Computed values

zirconium vanadium oxide ZrVO4 [C2/m, #12] / r2SCAN+U / average on-site force constant of Zr 384 N/m / average on-site force constant of V 415 N/m / average on-site force constant of O 221 N/m
La2Cu2O2TeS [P4mm, #99] / DFT-r2SCAN / average on-site force constant of La 178 N/m / average on-site force constant of Cu 34 N/m / average on-site force constant of O 137 N/m / average on-site force constant of Te 104 N/m / average on-site force constant of S 90 N/m
ZnGeAsP [Cc] / DFT-r2SCAN / average on-site force constant of Zn 113 N/m / average on-site force constant of Ge 201 N/m / average on-site force constant of As 178 N/m / average on-site force constant of P 189 N/m
gold scandium tin sulfide AuScSnS3 [Cmcm, #63] / DFT-r2SCAN / average on-site force constant of Au 105 N/m / average on-site force constant of Sc 111 N/m / average on-site force constant of Sn 72 N/m / average on-site force constant of S 117 N/m
K2IrCl5·H2O [Pnma, #62] / DFT-r2SCAN / average on-site force constant of K 23 N/m / average on-site force constant of Ir 410 N/m / average on-site force constant of O 605 N/m / average on-site force constant of H 256 N/m / average on-site force constant of Cl 87 N/m
Cs2LiY(BH4)6 [Fm-3, #202] / DFT-r2SCAN / average on-site force constant of Cs 16 N/m / average on-site force constant of Li 8 N/m / average on-site force constant of Y 181 N/m / average on-site force constant of B 497 N/m / average on-site force constant of H 142 N/m
yttrium nickel germanide YNiGe3 [Cmmm, #65] / DFT-r2SCAN / average on-site force constant of Y 106 N/m / average on-site force constant of Ni 170 N/m / average on-site force constant of Ge 142 N/m
cubic Mg3P2 / DFT-r2SCAN / average on-site force constant of Mg 91 N/m / average on-site force constant of P 135 N/m
TiP2S6 [Fdd2, #43] / DFT-r2SCAN / average on-site force constant of Ti 184 N/m / average on-site force constant of P 374 N/m / average on-site force constant of S 159 N/m
Sr3Ga2N4 [C2/c] / DFT-r2SCAN / average on-site force constant of Sr 112 N/m / average on-site force constant of Ga 249 N/m / average on-site force constant of N 161 N/m
Ag2HgSnTeS3 [Cm] / r2SCAN+rVV10 / average on-site force constant of Ag 49 N/m / average on-site force constant of Hg 62 N/m / average on-site force constant of Sn 194 N/m / average on-site force constant of Te 110 N/m / average on-site force constant of S 118 N/m
magnesium aluminum sulfide Mg2Al2S5 [P-3m1, #164] / r2SCAN+rVV10 / average on-site force constant of Mg 94 N/m / average on-site force constant of Al 203 N/m / average on-site force constant of S 142 N/m
thallium strontium vanadium oxide TlSrVO4 [P212121, #19] / DFT-r2SCAN / average on-site force constant of Tl 48 N/m / average on-site force constant of Sr 90 N/m / average on-site force constant of V 781 N/m / average on-site force constant of O 209 N/m
CaYAgTe2Se [Cmcm, #63] / r2SCAN+rVV10 / average on-site force constant of Ag 63 N/m / average on-site force constant of Ca 37 N/m / average on-site force constant of Y 93 N/m / average on-site force constant of Te 85 N/m / average on-site force constant of Se 92 N/m
Ba3Er2Cu2PtO10 [C2/m] / DFT-r2SCAN / average on-site force constant of Ba 107 N/m / average on-site force constant of Er 233 N/m / average on-site force constant of Cu 204 N/m / average on-site force constant of Pt 716 N/m / average on-site force constant of O 167 N/m
double perovskite CaMnTi2O6 [P42mc, #105] / r2SCAN+U / average on-site force constant of Ca 122 N/m / average on-site force constant of Mn 131 N/m / average on-site force constant of Ti 334 N/m / average on-site force constant of O 190 N/m
MgFeRhO4 [P4122] / r2SCAN+U / average on-site force constant of Mg 184 N/m / average on-site force constant of Fe 229 N/m / average on-site force constant of Rh 504 N/m / average on-site force constant of O 221 N/m
strontium yttrium rhodium oxide Sr3YRhO6 [R-3c, #167] / DFT-r2SCAN / average on-site force constant of Sr 118 N/m / average on-site force constant of Y 287 N/m / average on-site force constant of Rh 488 N/m / average on-site force constant of O 155 N/m
silver fluoride Ag2F5 [P-1, #2] / DFT-r2SCAN / average on-site force constant of Ag 325 N/m / average on-site force constant of F 111 N/m
aluminum tantalum oxide AlTaO4 [Pnc2, #30] / DFT-r2SCAN / average on-site force constant of Al 264 N/m / average on-site force constant of Ta 572 N/m / average on-site force constant of O 270 N/m
Ba4SeS3 [P2/m, #10] / r2SCAN+rVV10 / average on-site force constant of Ba 75 N/m / average on-site force constant of Se 70 N/m / average on-site force constant of S 62 N/m
sodium strontium arsenide NaSrAs [P-62m, #189] / r2SCAN+rVV10 / average on-site force constant of Na 44 N/m / average on-site force constant of Sr 62 N/m / average on-site force constant of As 71 N/m
MgSeO3·6H2O [R3, #146] / r2SCAN+rVV10 / average on-site force constant of Mg 179 N/m / average on-site force constant of H 241 N/m / average on-site force constant of Se 562 N/m / average on-site force constant of O 432 N/m
barium aluminum nitride Ba3AlN3 [P63/m, #176] / DFT-r2SCAN / average on-site force constant of Ba 85 N/m / average on-site force constant of Al 325 N/m / average on-site force constant of N 139 N/m
GeIrS [P21/c, #14] / DFT-r2SCAN / average on-site force constant of Ge 234 N/m / average on-site force constant of Ir 307 N/m / average on-site force constant of S 188 N/m
SrMnO(BO3) [Pnma, #62] / r2SCAN+U / average on-site force constant of Sr 127 N/m / average on-site force constant of Mn 345 N/m / average on-site force constant of B 582 N/m / average on-site force constant of O 285 N/m
ScGeSbO6 [P42nm, #102] / DFT-r2SCAN / average on-site force constant of Sc 281 N/m / average on-site force constant of Ge 369 N/m / average on-site force constant of Sb 560 N/m / average on-site force constant of O 248 N/m
mercury tungsten oxide Hg2WO4 [C2/c, #15] / r2SCAN+rVV10 / average on-site force constant of Hg 128 N/m / average on-site force constant of W 787 N/m / average on-site force constant of O 245 N/m
strontium lanthanum gallium oxide SrLaGa3O7 [Cmm2, #35] / DFT-r2SCAN / average on-site force constant of Sr 101 N/m / average on-site force constant of La 168 N/m / average on-site force constant of Ga 395 N/m / average on-site force constant of O 219 N/m
BaUO4 [Pbcm] / DFT-r2SCAN / average on-site force constant of Ba 90 N/m / average on-site force constant of U 656 N/m / average on-site force constant of O 154 N/m
calcium beryllium nitride CaBe2N2 [I4/mcm, #140] / DFT-r2SCAN / average on-site force constant of Ca 117 N/m / average on-site force constant of Be 299 N/m / average on-site force constant of N 303 N/m
gadolinium tungsten oxide Gd6WO12 [R-3, #148] / DFT-r2SCAN / average on-site force constant of Gd 229 N/m / average on-site force constant of W 518 N/m / average on-site force constant of O 178 N/m